Computed values

bare W(110) versus β-Si3N4(0001) with 6.0 OH and 6.0 NH per nm², initial uptake of tetrakis(dimethylamido)hafnium after the inhibitor acetylacetone (enol) (100 Pa; a layer with a one-molecule gap in each cell wherever it stays), precursor at 10 Pa
functional: transition-state theory on rev-vdW-DF2//r2SCAN+rVV10 (no better than guessing on published processes)
remark: this method missed its lab check on sticking probabilities; first steps on ideal surfaces, not a film's selectivity; the slab has a lower form; this approach missed its lab check on selectivity; uptake on W(110) is rough
lg of the uptake rate on W(110) relative to that on hydroxylated Si3N4, at 150 °C: -5.6
lg of the uptake rate on W(110) relative to that on hydroxylated Si3N4, at 250 °C: -6.6
lg of the uptake rate on W(110) relative to that on hydroxylated Si3N4, at 350 °C: -6.9